Calculated properties

Br$_{24}$ClCs$_{16}$Hg$_{8}$I$_{7}$ in Cm / HSEsol / ΔH$_{f}$: -1.36 eV atom⁻¹
Hf$_{23}$N$_{12}$Ni in Pmm2 / DFT (r2SCAN) / ΔH$_{f}$: -1.26 eV atom⁻¹